Computed values

(001) Cu₃Al₂ surface in #12, film thickness 12.9 Å | DFT (PBEsol) | E_vac − EF: 4.03 eV
(112̄0) Mo₃CrN₄ surface in #187, film thickness 7.0 Å | DFT (LDA) (remark: doubtful) | E_vac − EF: 4.68 eV
(100) TiVO₄ surface in #31, film thickness 5.6 Å | DFT (PBEsol) | E_vac − EF: 4.75 eV
(001) Cu surface in #225, film thickness 3.6 Å | DFT (PBE) | E_vac − EF: 4.65 eV [expt.: work function 4.59 eV (fcc, single crystal, (001) face)]
(112̄0) BeSnAs₂ surface in #160, film thickness 6.0 Å | DFT (PBE) | E_vac − EF: 5.21 eV
S in Cmmm, (001) surface, 15.5 Å film | PBE+D3(BJ) | E_vac − EF: 5.41 eV [expt.: S (Fddd): work function 5.4 eV]
MgP₂SnS₆, Si-for-P substitution (SiP) in a sheet, 1 out of 6 | DFT (r2SCAN) (remark: doubtful) | E_vac − EF: 5.73 eV
CdIn3 in P63/mmc, (0001) surface, 5.4 Å film | DFT (PBEsol) | E_vac − EF: 4.04 eV
(110) Ni₃Zn₂Ga surface in #123, film thickness 7.9 Å | DFT (LDA) | E_vac − EF: 4.88 eV
(010) CuAu surface in #12, film thickness 13.7 Å | DFT (PBE) | E_vac − EF: 4.67 eV
RuCuAl4 in I422, (100) surface, 8.9 Å film | rev-vdW-DF2 | E_vac − EF: 4.40 eV
(010) ordered In₀.₅Ga₀.₅Sb surface in #8, film thickness 11.4 Å | DFT (LDA) | E_vac − EF: 4.50 eV
(010) ordered W₀.₅Mo₀.₅ surface in #65, film thickness 9.0 Å | DFT (PBE) | E_vac − EF: 4.69 eV
NiO in Fm-3m, (001) surface, 10.2 Å film | DFT (PBE) (remark: doubtful) | E_vac − EF: 4.51 eV [expt.: NiO (NaCl type, Fm-3m): work function 5.55 eV]
(112̄0) Ni₄InSb surface in #187, film thickness 8.6 Å | DFT (PBE) | E_vac − EF: 4.52 eV
(101̄0) CoCuSn₂ surface in #164, film thickness 6.9 Å | DFT (PBE) | E_vac − EF: 4.18 eV
(001) fcc Pt surface, film thickness 17.6 Å | DFT (PBEsol) | E_vac − EF: 5.80 eV [expt.: Pt (Fm-3m): work function 5.32 eV (Richardson plot, thermionic emission)]
WRuO4 in Cmmm, (100) surface, 6.8 Å film | DFT (PBE) | E_vac − EF: 5.64 eV
(010) RuTiO₄ surface in #65, film thickness 6.7 Å | DFT (PBE) | E_vac − EF: 5.76 eV
Ta6C2N in P312, (11-20) surface, 5.4 Å film | DFT (r2SCAN) | E_vac − EF: 3.77 eV
(110) Ti₂MoAl surface in #225, film thickness 11.1 Å | DFT (PBE) | E_vac − EF: 4.39 eV
(001) W₂MoSi₆ surface in #21, film thickness 6.6 Å | DFT (PBE) | E_vac − EF: 4.34 eV
(100) WGeSi surface in #107, film thickness 4.9 Å | DFT (PBE) | E_vac − EF: 4.78 eV
Ag2CuIn in P3m1, (11-20) surface, 8.9 Å film | DFT (PBE) | E_vac − EF: 4.16 eV